DFT results

compound  system  functional  remark  d(Cl–Si) of the new bond in the product [angstrom]  d(C–O) of the new bond in the product [angstrom]
amorphous SiO2 with 1.4 free OH per nm²  ligand transfer O* + COCl2 → O-COCl* + Cl*, which hands Cl to a top Si atom (originally bonded to 4 O), 1.45 nm² cell  r2SCAN+rVV10  one patch of a glass that a learned potential made; the site is in a strained three-membered ring; the surface is metastable, as it has a lower form  2.04  1.33